DFT results

formula, system, method, remark, energy of the initial state relative to the neutral site alone and a free H atom [eV]
an O vacancy near the interface of amorphous SiO2 on amorphous InGaZnO4 (model 2), "5.4 Å into the amorphous SiO2 from interface 1, total charge 0, reaction: Si-Si + a free H atom → Si• + H-Si, or a bridge of H", HISS, "one path at one site in one model; the start was held apart, and is no minimum; not checked against measurements", 0.18
O vacancy near the interface of monoclinic HfO₂ with its (001) face on amorphous SiO₂, "2.2 Å into the amorphous SiO2 from interface 1, total charge 0, reaction: among the atoms of Si-Si + a free H atom, a step that breaks Si-Si and Si-O and forms Si-H", r²SCAN+rVV10, one path at one site in one model; the start is hardly a minimum; not checked against measurements, -0.13
O vacancy near the interface of orthorhombic Hf₀.₅Zr₀.₅O₂(100) on amorphous SiO₂, "5.0 Å into the amorphous SiO2 from interface 1, total charge 0, reaction: Si-Si + a free H atom → Si• + H-Si, or a bridge of H", r²SCAN, one path at one site in one model; may include a change elsewhere in the stack; the start is hardly a minimum; not checked against measurements, -0.07